Compound & Symmetry & Case & Theory & Remark & Result \\
\hline
AlCl6In & C2, No. 5 & - & DD-PBE0 & - & theoretical band-gap energy 6.61 eV \\
BaBi2Co & Cmcm, No. 63 & - & GGA-PBEsol & - & E_form -0.36 eV per atom \\
Si2Te3 & P-31m, No. 162 & - & rev-vdW-DF2 & - & mean density of states in a window of roughly ±0.2 eV centred on E_F 0.356 states/eV per atom; Voigt–Reuss–Hill shear modulus 14.07 GPa; isotropic Young's modulus in the Voigt–Reuss–Hill (VRH) scheme 36.85 GPa; elastic stiffness coefficient c11 79.76 GPa; elastic stiffness coefficient c12 31.92 GPa; elastic stiffness coefficient c13 15.42 GPa \\
CrFe4Rh & F-43m & +0.75% biaxial strain in the (001) plane & GGA-PBEsol & doubtful & mean density of states in a window of roughly ±0.2 eV centred on E_F 0.836 states/eV per atom; spin polarization around the Fermi energy 17.21 %; largest local magnetic moment (spin contribution) 2.242 μ_B; spin-orbit-induced magnetic anisotropy energy (positive for an easy axis) -0.010 meV per atom; volumetric magnetocrystalline anisotropy K_mc (positive for easy axis, negative for easy plane) -0.138 MJ/m³; atomic orbital magnetic moment (most magnetic element) 0.009 μ_B \\